Calculated properties

(111) surface of silicon with one H atop every top-layer Si atom, etch step (*Si)SiH2(OH) + HF(g) + H2O(g) → *SiH + H2O(g) + SiH2F(OH)(g) (HF breaking the last Si-Si back bond, with H2O as the proton's relay), 1.15 nm² cell by RPBE//r2SCAN+rVV10 (remark: not checked against measurements) => combined adsorption energy of the two reactant molecules before reaction (negative = exothermic) -0.45 eV, reaction energy from the separated reactants to the separated products -1.38 eV, energy of reaction from the isolated reactants to the adsorbed products, without desorption -1.25 eV, combined desorption energy of the two gas-phase products -0.13 eV
pyridine adsorbed on amorphous Al2O3 with 7.2 F per nm², coverage 0.90 per nm², intact by r2SCAN+rVV10 (remark: not checked against measurements; one small patch, and a learned potential made the glass; the surface is metastable, as it has a lower form) => E_slab+ads − E_slab − E_ads,free -2.07 eV